With DFT (r2SCAN), we obtain for Y8MgAg2 (C2/m) an E$_{form}$ of -0.11 eV/atom.
Calculations on Sc$_{3}$Y$_{5}$ (P4mm) with DFT (r2SCAN) yield an E$_{form}$ of 0.08 eV/atom.
Calculations on KGeIO$_{6}$ (P312) with DFT (r2SCAN) yield an E$_{form}$ of -1.16 eV/atom.
With DFT (r2SCAN), we obtain for Pt$_{12}$Rh$_{3}$Mo (P4/mmm) an E$_{form}$ of -0.08 eV/atom.
Calculations on SrO$_{2}$ (Pnma) with DFT (r2SCAN) yield an E$_{form}$ of -2.08 eV/atom. Measurements on SrO2 (I4/mmm) find a formation enthalpy of -633.4 kJ/mol, or -2.188 eV/atom (298 K).
With DFT (r2SCAN), we obtain for In$_{3}$Mg$_{5}$ (Fmmm) an E$_{form}$ of -0.12 eV/atom.
Calculations on Li2CdPuCl8 (P2/m) with r2SCAN+U yield an E$_{form}$ of -1.84 eV/atom.
Calculations on V$_{4}$GaCu$_{3}$O$_{14}$ (P1) with r2SCAN+U yield an E$_{form}$ of -1.93 eV/atom.